DFT results

* polar o-ZrO2 co-doped on the cation sublattice with Y (12.5%) and Nb (12.5%), σ = 0, Zr24Y4Nb4O64 SQS (one configuration), monodomain, direction 1 = longest axis, direction 3 = +P defined from the fluorite structure: DFT-r2SCAN (remark: not checked against measurements) elastic constant C44 78 GPa, elastic constant C55 68 GPa, elastic constant C66 107 GPa
* gallium-doped ZrO2 in the polar Pca2_1 phase, Ga on 6.25% of cation sites with compensating V_O on 1.56% of O sites, biaxially strained (+1%) (001) film, one Zr30Ga2O63 special quasi-random supercell, monodomain state, direction 1 the long axis and direction 3 the polar axis, with P measured from fluorite: DFT-PBEsol (remark: not checked against measurements) elastic constant C44 66 GPa, elastic constant C55 50 GPa, elastic constant C66 84 GPa
* polar orthorhombic (Pca21) ZrO2 with Nd on 6.25% of the cation sites and compensating vacancies on 1.56% of the O sites, stress-free, one quasi-random Zr30Nd2O63 cell, single domain, axis 1 the long one and 3 along the polarization as counted from fluorite: DFT-r2SCAN (remark: not checked against measurements) elastic constant C44 80 GPa, elastic constant C55 70 GPa, elastic constant C66 103 GPa
* polar o-ZrO2 co-doped on the cation sublattice with Lu (12.5%) and Nb (12.5%), σ = 0, Zr24Lu4Nb4O64 SQS (one configuration), monodomain, direction 1 = longest axis, direction 3 = +P defined from the fluorite structure: DFT (LDA) (remark: not checked against measurements) elastic constant C44 83 GPa, elastic constant C55 89 GPa, elastic constant C66 127 GPa
* strontium-doped Hf0.5Zr0.5O2 in the polar Pca2_1 phase, Sr on 6.25% of cation sites with compensating V_O on 3.12% of O sites, biaxially strained (0%) (111) film, one Hf15Zr15Sr2O62 special quasi-random supercell, monodomain state, direction 1 the long axis and direction 3 the polar axis, with P measured from fluorite: DFT-r2SCAN (remark: not checked against measurements) elastic constant C44 85 GPa, elastic constant C55 72 GPa, elastic constant C66 100 GPa
* zinc-doped Hf0.5Zr0.5O2 in the polar Pca2_1 phase, Zn on 3.12% of cation sites with compensating V_O on 1.56% of O sites, biaxially strained (+2%) (001) film, one Zr16Hf15ZnO63 special quasi-random supercell, monodomain state, direction 1 the long axis and direction 3 the polar axis, with P measured from fluorite: DFT (LDA) (remark: not checked against measurements) elastic constant C44 79 GPa, elastic constant C55 75 GPa, elastic constant C66 105 GPa
* strontium-doped ZrO2 in the polar Pca2_1 phase, Sr on 3.12% of cation sites with compensating V_O on 1.56% of O sites, biaxially strained (-3%) (001) film, one Zr31SrO63 special quasi-random supercell, monodomain state, direction 1 the long axis and direction 3 the polar axis, with P measured from fluorite: DFT (LDA) (remark: not checked against measurements) elastic constant C44 87 GPa, elastic constant C55 96 GPa, elastic constant C66 136 GPa
* ZrO2 (Pca2₁) doped with C at 3.12% of the cation sublattice, σ = 0, Zr31CO64 SQS (one configuration), monodomain, direction 1 = longest axis, direction 3 = +P defined from the fluorite structure: DFT-r2SCAN (remark: not checked against measurements) elastic constant C44 78 GPa, elastic constant C55 76 GPa, elastic constant C66 109 GPa
* nickel-doped HfO2 in the polar Pca2_1 phase, Ni on 9.38% of cation sites with compensating V_O on 4.69% of O sites, σ = 0, Hf29Ni3O61 SQS (one configuration), monodomain, direction 1 = longest axis, direction 3 = +P defined from the fluorite structure: r²SCAN+rVV10 (remark: not checked against measurements) elastic constant C44 71 GPa, elastic constant C55 74 GPa, elastic constant C66 98 GPa
* calcium-doped Hf0.5Zr0.5O2 in the polar Pca2_1 phase, Ca on 3.12% of cation sites with compensating V_O on 1.56% of O sites, biaxially strained (-2%) (111) film, one Zr16Hf15CaO63 special quasi-random supercell, monodomain state, direction 1 the long axis and direction 3 the polar axis, with P measured from fluorite: DFT (LDA) (remark: not checked against measurements) elastic constant C44 88 GPa, elastic constant C55 92 GPa, elastic constant C66 128 GPa
* polar orthorhombic (Pca2_1) ZrO2, Ge on 3.12% of cation sites, uncompensated O vacancies on 3.12% of O sites, σ = 0, Zr31GeO62 SQS (one configuration), monodomain, direction 1 = longest axis, direction 3 = +P defined from the fluorite structure: DFT-HSE06 (remark: not checked against measurements) elastic constant C44 83 GPa, elastic constant C55 76 GPa, elastic constant C66 107 GPa
* polar orthorhombic (Pca21) HfO2 with Dy on 12.5% of the cation sites and compensating vacancies on 3.12% of the O sites, stress-free, one quasi-random Hf28Dy4O62 cell, single domain, axis 1 the long one and 3 along the polarization as counted from fluorite: DFT-r2SCAN (remark: not checked against measurements) elastic constant C44 79 GPa, elastic constant C55 61 GPa, elastic constant C66 104 GPa
* magnesium-doped Hf0.5Zr0.5O2 in the polar Pca2_1 phase, Mg on 3.12% of cation sites with compensating V_O on 1.56% of O sites, biaxially strained (+1%) (001) film, one Zr16Hf15MgO63 special quasi-random supercell, monodomain state, direction 1 the long axis and direction 3 the polar axis, with P measured from fluorite: DFT-PBEsol (remark: not checked against measurements) elastic constant C44 78 GPa, elastic constant C55 72 GPa, elastic constant C66 106 GPa
* polar o-HfO2 co-doped on the cation sublattice with La (6.25%) and Nb (6.25%), biaxially strained (+2%) (001) film, one Hf28La2Nb2O64 special quasi-random supercell, monodomain state, direction 1 the long axis and direction 3 the polar axis, with P measured from fluorite: r²SCAN+rVV10 (remark: not checked against measurements) elastic constant C44 84 GPa, elastic constant C55 62 GPa, elastic constant C66 99 GPa
* polar orthorhombic (Pca21) ZrO2, film orientation (111), biaxial strain 0%, domain state: single, tensor axes: 1 = long axis, 3 = P direction from the fluorite reference: DFT-r2SCAN (remark: not checked against measurements) elastic constant C44 86 GPa, elastic constant C55 84 GPa, elastic constant C66 122 GPa
* manganese-doped ZrO2 in the polar Pca2_1 phase, Mn on 6.25% of cation sites with compensating V_O on 3.12% of O sites, σ = 0, Zr30Mn2O62 SQS (one configuration), monodomain, direction 1 = longest axis, direction 3 = +P defined from the fluorite structure: DFT-HSE06 (remark: not checked against measurements) elastic constant C44 77 GPa, elastic constant C55 67 GPa, elastic constant C66 101 GPa
* polar orthorhombic (Pca21) ZrO2 with Y on 6.25% of the cation sites and compensating vacancies on 1.56% of the O sites, (001) film at -2% biaxial strain, one quasi-random Zr30Y2O63 cell, single domain, axis 1 the long one and 3 along the polarization as counted from fluorite: DFT-PBEsol (remark: not checked against measurements) elastic constant C44 78 GPa, elastic constant C55 81 GPa, elastic constant C66 121 GPa
* yttrium-doped Hf0.5Zr0.5O2 in the polar Pca2_1 phase, Y on 6.25% of cation sites with compensating V_O on 1.56% of O sites, biaxially strained (+3%) (111) film, one Hf15Zr15Y2O63 special quasi-random supercell, monodomain state, direction 1 the long axis and direction 3 the polar axis, with P measured from fluorite: DFT-PBEsol (remark: not checked against measurements) elastic constant C44 67 GPa, elastic constant C55 20 GPa, elastic constant C66 68 GPa
* magnesium-doped HfO2 in the polar Pca2_1 phase, Mg on 6.25% of cation sites with compensating V_O on 3.12% of O sites, σ = 0, Hf30Mg2O62 SQS (one configuration), monodomain, direction 1 = longest axis, direction 3 = +P defined from the fluorite structure: DFT-HSE06 (remark: not checked against measurements) elastic constant C44 83 GPa, elastic constant C55 79 GPa, elastic constant C66 109 GPa
* polar orthorhombic (Pca21) HfO2 with Al on 3.12% of the cation sites and Ta on 3.12% of the cation sites, stress-free, one quasi-random Hf30AlTaO64 cell, single domain, axis 1 the long one and 3 along the polarization as counted from fluorite: r²SCAN+rVV10 (remark: not checked against measurements) elastic constant C44 95 GPa, elastic constant C55 94 GPa, elastic constant C66 133 GPa
* polar orthorhombic (Pca21) ZrO2 with Gd on 6.25% of the cation sites and compensating vacancies on 1.56% of the O sites, (001) film at -1% biaxial strain, one quasi-random Zr30Gd2O63 cell, single domain, axis 1 the long one and 3 along the polarization as counted from fluorite: DFT (LDA) (remark: not checked against measurements) elastic constant C44 63 GPa, elastic constant C55 72 GPa, elastic constant C66 114 GPa
* polar orthorhombic (Pca21) ZrO2 with Ce on 6.25% of the cation sites, (001) film at -3% biaxial strain, one quasi-random Zr30Ce2O64 cell, single domain, axis 1 the long one and 3 along the polarization as counted from fluorite: DFT-r2SCAN (remark: not checked against measurements) elastic constant C44 89 GPa, elastic constant C55 96 GPa, elastic constant C66 144 GPa
* Hf0.5Zr0.5O2 (Pca2₁) doped with Ge at 6.25% of the cation sublattice, biaxially strained (-2%) (111) film, one Hf15Zr15Ge2O64 special quasi-random supercell, monodomain state, direction 1 the long axis and direction 3 the polar axis, with P measured from fluorite: DFT-r2SCAN (remark: not checked against measurements) elastic constant C44 82 GPa, elastic constant C55 55 GPa, elastic constant C66 108 GPa
* polar orthorhombic (Pca21) ZrO2 with Y on 3.12% of the cation sites and Nb on 3.12% of the cation sites, stress-free, one quasi-random Zr30YNbO64 cell, single domain, axis 1 the long one and 3 along the polarization as counted from fluorite: DFT-r2SCAN (remark: not checked against measurements) elastic constant C44 84 GPa, elastic constant C55 81 GPa, elastic constant C66 118 GPa